DFT results

[r2SCAN+rVV10] Ga4Sb3As (space group P-43m): crystal density = 5.55 g/cm3, decomposition energy (negative if stable) = 24 meV per atom, crystal binding energy relative to isolated atoms = 3.19 eV atom⁻¹
[HSE06] sodium vanadium sulfide (Na5VS4) (space group P2_1/m): theoretical smallest direct gap = 2.85 eV, crystal density = 2.16 g/cm3, decomposition energy (negative if stable) = 28 meV per atom
[r²SCAN] iron palladium phosphide (FePdP) (space group P-62m): mean atomic volume = 13.8 A^3/atom
[GGA-PBEsol] Li-Cu-Al compound Li16Cu5Al11 (space group F-43m): mean atomic volume = 14.2 A^3/atom
[HSE06 with independent particles, at long wavelengths] magnesium palladium oxide (MgPdO3) (space group R-3), wavelength: 193: n(0) (HSE06, IPA) = 2.43, long-wavelength birefringence in the independent-particle approximation with HSE06 bands = 0.067
[AMSET without the carriers' screening of phonons (r2SCAN's bands fitted to HSE06's, with spin-orbit coupling)] silver scandium selenide (AgScSe2) (space group R3m), temperature: 300, bands: hse06, carriers: holes, doping: 19: AMSET thermopower at 300 K for 10¹⁹ cm⁻³ hole doping = 172 uV/K, p-type PF_max (AMSET, 300 K) = 2.6 μW/(cm K²), maximum p-type power factor along the best axis at 300 K from AMSET = 3.2 μW/(cm K²), AMSET p-type PF_best/PF_worst at 300 K and the optimal doping for the best axis = 2.1, ZT_max (p-type, T = 300 K, κph assumed) = 0.07
[r2SCAN+rVV10] CuHPSr (space group P4/nmm): K0 = 61 GPa
[r2SCANh] SrZrSeS2 (space group Pnma): mean atomic volume = 24.8 A^3/atom
[strained cells' levels (r2SCAN, without spin-orbit coupling)] barium cerium arsenide (BaCeAs2) (space group Fd-3m), temperature: 600, bands: hse06, carriers: holes, doping: 19: deformation potential E_def of the valence band = 1.6 eV
[r2SCAN+U] vanadium molybdenum oxide (V2Mo2O11) (space group Pmn2_1): crystal density = 3.88 g/cm3, decomposition energy (negative if stable) = 30 meV per atom
[PBE0] Lu4Hf3O12 (space group P-1): mean atomic volume = 12.6 A^3/atom
[r²SCAN] cobalt arsenic sulfide (CoAsS) (space group Pbca), (010) face, no spin: γ_surf = 1.08 J m⁻²